According to B2GP-PLYP-D3(BJ)//ωB97X-D3(BJ), the gas-phase dissociative ionization e⁻ + OMCTS → C8H23O4Si4⁺ (SMILES [CH2][Si]1(C)O[Si](C)(C)O[Si](C)(C)O[Si](C)(C)O1) (rearranged) + H + 2 e⁻ (parent molecule: octamethylcyclotetrasiloxane) (remark: not checked against measurements) has a reaction threshold energy from thermochemistry at 0 K of 9.54 eV.

According to CCSD(T)//ωB97X-D3(BJ), the gas-phase ligand-exchange reaction MoO₂F₂ + Al(CH₃)₃ → MoO₂(CH₃)F + Al(CH₃)₂F (remark: not checked against measurements) has an enthalpy of reaction at 298 K of -86.3 kJ mol⁻¹.

At the PBEsol on HSE06 geometries level, a Zr vacancy (VZr) in zirconium silicate in I4₁/amd, no. 141 (charge +1, spin 1/2, about C1 symmetry, nucleus: Si with 4 O at 1.62 to 1.63 Å, 3.47 Å from the atom with the most spin) (remark: the state is in doubt) shows a Voronoi spin population of the atom of 0.000 electrons.

According to HSE06 on r²SCAN geometries, an O atom (bonded to 1 In, 1 Ga and 2 Zn; 2.66 Å from the defect) at interstitial H (charge -1; as H on metal; nearest metals Zn at 1.7 Å, In at 1.8 Å, Ga at 2.9 Å, Zn at 3.0 Å and In at 3.2 Å) in amorphous InGaZnO4 (remark: such values missed their lab check; a learned potential made the glass; usually not the lowest form at this charge; includes a lasting rearrangement of the glass) has a C_Q(¹⁷O) of 3.68 MHz.

According to RPBE on r²SCAN geometries, Ag substituting for Ru in amorphous Ru₅₀Ta₅₀ (site average) (remark: not checked against measurements; a learned potential made the glass; only 1 site gave a value; sites were chosen for an easy hop of the host's atom) has an impurity–vacancy binding energy with a neighboring V_Ru (positive values mean attraction) of 0.19 eV and a hopping barrier to a neighbouring vacant Ru site of 0.58 eV.

According to RPBE//rev-vdW-DF2, CH₃CH(CH₂)NC(CH₃)NCH(CH₃)CH₃ loss from surface-bound Co(CH₃CH(CH₂)NC(CH₃)NCH(CH₃)CH₃), with both fragments remaining adsorbed, on Co/Si-terminated CoSi(100) (remark: DFT didn't follow the whole path) has a forward activation barrier from the adsorbed reactant of 1.07 eV.

According to r2SCAN meta-GGA, a native Zr interstitial (Zrᵢ) in monoclinic zirconia (charge state 0) (remark: such values missed their lab check, which had only other elements) has a ΔEB(Zr 3d) relative to the perfect crystal (initial state, mean of 2 atoms 3.3 Å from the defect centre) of 0.00 eV and an initial-state Zr 3d core-level shift ΔEB with respect to the perfect crystal for the atom at 4.5 Å from the defect centre of 0.17 eV.

At the B2GP-PLYP-D3(BJ)//ωB97X-D3(BJ) level, the gas-phase dissociation Fe(CO)4(SMe2) → Fe(CO)4 + Me2S (remark: not checked against measurements; the double hybrid and the other functionals disagree; a ground state's spin is unsure; spin-contaminated) shows an energy required to break the bond at T = 0 K of 2.83 eV.

At the PBEsol on r²SCAN geometries level, Mo solute in tungsten disilicide in I4/mmm, no. 139 (chemical-potential range limited by precipitation of the pure elements or by vacancies forming spontaneously, without other compounds as competing phases) (remark: not checked against measurements; may not be converged with the cell's size; this route is in doubt) shows an equilibrium activation energy for diffusion by the interstitial mechanism, relative to its most stable site (W-rich limit) of 9.91 eV and an equilibrium activation energy for diffusion by the interstitial mechanism, relative to its most stable site (Si-rich limit) of 11.25 eV.

According to r²SCAN+rVV10, the ligand transfer F* + Si(CH3)4 → CH3* + SiF(CH3)3, which hands CH3 to a top La atom (originally bonded to 9 F) on (0001)-oriented LaF₃ surface (periodic surface cell, 1.33 nm² in area) has a C-La separation at the saddle point (bond formed in the reaction) of 2.58 Å, a Si-F separation at the saddle point (bond formed in the reaction) of 1.71 Å, a Si-C separation at the saddle point (bond broken in the reaction) of 2.71 Å, a F-La separation at the saddle point (bond broken in the reaction) of 2.63 Å and an ω_imag at the TS, lower bound on its absolute value of 152 1/cm.

At the r²SCAN+rVV10//rev-vdW-DF2 level, CCCCC/Ir(111) (remark: the same calculation in rev-vdW-DF2 missed its lab check) shows an E_form using CH₄ gas and H₂ gas as references of 9.63 eV.

According to rev-vdW-DF2, gaseous Gd(C5H5)3 (from the crystal with space group P21/c, 8 formula units per primitive cell, hypothetical packing copied from the Ho analogue) has a magnitude of the molecular dipole of 0.03 D and a d_avg(Gd–C) of 2.704 Å.

According to r2SCAN meta-GGA, an O atom (bonded to 2 In and 1 Zn; to 2 In and 2 Zn without the defect; 2.30 Å from the defect) at an O vacancy (charge +2; the missing O was bonded to 4 In; nearest metals In at 2.4 Å, In at 2.4 Å, In at 2.5 Å, In at 2.7 Å and Zn at 3.0 Å) in amorphous ternary oxide containing indium and zinc in a mole ratio of 1 to 2 (remark: such values missed their lab check; a learned potential made the glass; the structure isn't a minimum in HSE06) has a C_Q(¹⁷O) of 2.84 MHz and a η (EFG) of 0.21.

According to HSE06 on r²SCAN+rVV10 geometries, rock salt Al0.67Sc0.33N with Ca on 4.17% of the cation sites and O on 4.17% of the anion sites (stress-free, one quasi-random Al30Sc16Ca2N46O2 cell) (remark: this method missed its lab check) has a theoretical Eg (counting any defect levels) of 2.61 eV.

According to scalar-relativistic LDA, the isolated neutral He–Be diatomic system (most stable electronic state found, E = 0 for the dissociated atoms) (remark: not checked against measurements) has an interaction energy ΔE_int at 0.25 Å of 180.3 eV, an interaction energy ΔE_int at 0.3 Å of 130.5 eV, an interaction energy ΔE_int at 0.35 Å of 96.61 eV, an interaction energy ΔE_int at 0.4 Å of 72.40 eV, an interaction energy ΔE_int at 0.45 Å of 54.70 eV and an interaction energy ΔE_int at 0.5 Å of 41.60 eV.

According to transition-state theory on optB88-vdW//r²SCAN+rVV10, the reaction Hf(OtBu)4 → C16H35HfO4* + H* (by C-H scission; Hf(OtBu)4 = tetrakis(tert-butoxo)hafnium) at a full inhibitor layer of butanethiol (bound by BuSH → C4H9S* + ½ H2; 6.1 per nm²) on clean Cu(111) (1.48 nm² supercell, gas pressure 10 Pa) (remark: not checked against measurements; a surface atom is drawn up, over an unknown barrier; from a constrained structure, not a true saddle; with estimated vibrations) has an Arrhenius activation energy of the surface reaction starting from the adsorbed state at 250 °C of 3.82 eV, a log10 k_fwd (k_fwd in s⁻¹, adsorbed reactant) at 250 °C of -25.2 and a log10 of the reaction probability at 250 °C of -38.5.

According to CCSD(T)//PBE0-D3(BJ), the gas-phase reaction Li(iPr-amd) → Li + iPr-amd (iPr-amd: N,N'-diisopropylacetamidinato) (remark: not checked against measurements) has a bond dissociation enthalpy at 298 K of 374.8 kJ mol⁻¹.

According to LAK on r²SCAN geometries, a Ga atom (bonded to 4 O; 3.04 Å from the defect) at an O vacancy (charge 0; the missing O was bonded to 2 In and 1 Ga; nearest metals In at 1.8 Å, In at 2.3 Å, Ga at 3.0 Å, Ga at 3.1 Å and Ga at 3.3 Å) in amorphous ternary oxide containing indium and gallium in a mole ratio of 1 to 1 (remark: such values missed their lab check; a learned potential made the glass; the sign means little, as η is near 1) has a C_Q(⁷¹Ga) of -12.6 MHz.

According to ωB97M-V//ωB97X-D3(BJ), the gas-phase dissociative ionization e⁻ + thd → (CH3)3CCCHC(O)C(CH3)3⁺ + O + 2 e⁻ (parent molecule: the neutral radical of the 2,2,6,6-tetramethyl-3,5-heptanedionato ligand) (remark: not checked against measurements) has a reaction threshold energy from thermochemistry at 0 K of 12.26 eV.

At the r²SCAN+rVV10//rev-vdW-DF2 level, the decomposition of surface-bound C₂H₅ to surface-bound CH₃CH and hydrogen adatom on Co(0001) (remark: not checked against measurements) shows a reaction energy at infinite separation of the adsorbed species of 0.13 eV.

At the HSE06 hybrid DFT level, oxygen-vacancy–nitrogen complex near the interface of an amorphous Al₂O₃ film on amorphous InGaZnO₄ (0.2 Å into the a-InGaZnO₄ from interface 1) (remark: one site in one model; the glass itself may hold the carrier; includes a wider rearrangement of the stack; this method missed its lab check) shows a (+4/+2) charge transition level above the VBM of amorphous InGaZnO₄ of 1.83 eV, a (+2/0) charge transition level above the VBM of amorphous InGaZnO₄ of 2.34 eV and a (+2/-1) charge transition level above the VBM of amorphous InGaZnO₄ of 2.29 eV.

According to HSE06 hybrid DFT, a vacancy of O next to a vacancy of Sn in rutile SnO2 in P42/mnm (charge -1, spin 1/2, about C1 symmetry, nucleus: Sn with 6 O at 1.97 to 2.10 Å, 5.04 Å from the atom with the most spin) (remark: the isotropic part lacks core polarization) has an A(¹¹⁹Sn) principal value (smallest in magnitude) of 10.4 MHz, an intermediate-magnitude principal component of the tin-119 hyperfine interaction of 12.9 MHz and a largest-magnitude ¹¹⁹Sn A-tensor principal component of 13.0 MHz.

According to r²SCAN-D4//ωB97X-D3(BJ), the gas-phase ion-pair formation e⁻ + SbH2Me → SbH2⁻ + CH3⁺ + e⁻ (remark: not checked against measurements) has a reaction threshold energy from thermochemistry at 0 K of 11.05 eV.

According to PBE0-D3(BJ)//ωB97X-D3(BJ), the gas-phase ion-pair formation e⁻ + PH(OMe) → P(OMe)⁺ + H⁻ + e⁻ (remark: not checked against measurements) has a reaction threshold energy from thermochemistry at 0 K of 10.48 eV.